DFT results

crystal  symmetry  system  expt.  functional  result
Ag3Cu2NiSn2  Pm  -  -  PET-OMat-S (machine-learned potential)  frequency of the lowest Γ-point optical mode (negative values denote imaginary frequencies) 40.23 1/cm
TiMo  Cmmm  -2.4% uniaxial strain along [010], other dimensions held  -  DFT (PBE)  frequency of the lowest Γ-point optical mode (negative values denote imaginary frequencies) 169.7 1/cm
ilmenite-type ZnGeO3  R-3  -  -  DFT (PBE)  frequency of the lowest Γ-point optical mode (negative values denote imaginary frequencies) 117.0 1/cm
InGa4P5  R3m  -  -  PET-OMat-S (machine-learned potential)  frequency of the lowest Γ-point optical mode (negative values denote imaginary frequencies) 46.85 1/cm
LiCo4Au2Cd  Pmmm  -  -  PET-OMat-S (machine-learned potential)  frequency of the lowest Γ-point optical mode (negative values denote imaginary frequencies) -48.74 1/cm
ice VIII (water)  I41/amd  +1% biaxial strain in the (001) plane, other dimensions held  unstrained H2O (ice I, P63/mmc): electronic permittivity 1.72 (243 K, square of optical refractive index)  PBE+D3(BJ)  frequency of the lowest Γ-point optical mode (negative values denote imaginary frequencies) 181.3 1/cm; average high-frequency dielectric constant 2.421
SnGe  P63mc  -  -  DFT-LDA  frequency of the lowest Γ-point optical mode (negative values denote imaginary frequencies) 40.94 1/cm
YCo4Al8  I4/mmm  -  -  PET-OMat-S (machine-learned potential)  frequency of the lowest Γ-point optical mode (negative values denote imaginary frequencies) 121.4 1/cm